DFT results

Q: What does a learned potential, on slabs that it relaxed and DFT didn't give for V4O (P4/nmm)?
A: The Wulff-averaged surface energy from slabs optimized by a machine learning interatomic potential without DFT relaxation is 1.96 J m⁻², the area fraction of the dominant facet family in the Wulff shape (MLIP-relaxed slabs, no DFT relaxation) is 49 %, the equilibrium crystal shape (ECS) flatness (slabs relaxed by ML potential, not DFT) is 1.89, the elongation of the equilibrium crystal shape from slabs relaxed with a machine-learned potential rather than DFT is 1 and the sphericity of the equilibrium crystal shape from slabs relaxed with a machine-learning potential rather than DFT is 0.83.